{"formula": "w-boron nitride", "sg": "P6₃mc", "case": "point defect O_N, substituted fraction x = 1/18", "xc": "PBE", "cell parameter a [angstrom]": 2.561, "unit-cell parameter c [angstrom]": 4.231, "average of the 4 shortest interatomic distances from the doping site [angstrom]": 1.679, "change in average atomic volume [%]": 0.706}